Simulation summary

Q: What does PBE give for monoclinic ordered NiGe0.5Si0.5 (010) (space group P2_1/m, monoclinic) (6.8 Å slab)?
A: The vacuum work function is 4.62 eV.

Task: estimate the PBEsol result for the (111) surface of Co3Fe (space group Pm-3m) (8.0 Å film).
Answer: vacuum work function 5.20 eV

Q: What does r2SCAN give for a sheet of Pt3Se4Te2 (space group P3m1) (1 layer) (remark: doubtful)?
A: The vacuum work function is 4.92 eV.

Q: What does PBEsol give for the (001) facet of orthorhombic ThPd intermetallic (space group Pnma, orthorhombic) (8.7 Å slab)?
A: The vacuum work function is 3.18 eV.

Q: What does PBE+D3(BJ) give for rhombohedral AlB3P2As2 (11-20) (space group R3m, rhombohedral) (5.1 Å slab)?
A: The vacuum work function is 5.24 eV.

Task: estimate the PBE result for orthorhombic ordered Hf0.5Ti0.5Si (100) (space group Pmn2_1, orthorhombic) (7.4 Å slab).
Answer: vacuum work function 3.83 eV

Task: estimate the LDA result for a sheet of GeIn2Te4 (space group R3m) (1 layer) (remark: doubtful).
Answer: vacuum work function 5.32 eV

Task: estimate the PBE result for orthorhombic iridium nickel germanide IrNiGe2 (100) (space group Pmn2_1, orthorhombic) (5.4 Å slab).
Answer: vacuum work function 4.64 eV

Q: What does PBEsol give for cubic nickel disilicide (110) (space group Fm-3m, cubic) (5.7 Å slab)?
A: The vacuum work function is 5.05 eV.
As measured, NiSi2 (Fm-3m) has a work function of 5.03 eV.

Q: What does WC give for the (111) surface of Al (space group Fm-3m) (9.2 Å film)?
A: The vacuum work function is 4.08 eV.
Measurements on it find a work function of 4.25 eV (single crystal, (111) face, clean surface).

Task: estimate the r2SCAN result for monoclinic cobalt nickel silicide Co3Ni2Si10 (001) (space group C2/m, monoclinic) (8.1 Å slab).
Answer: vacuum work function 4.95 eV

Q: What does PBEsol give for orthorhombic zirconium platinum silicide ZrPtSi (010) (space group Pnma, orthorhombic) (3.9 Å slab)?
A: The vacuum work function is 4.39 eV.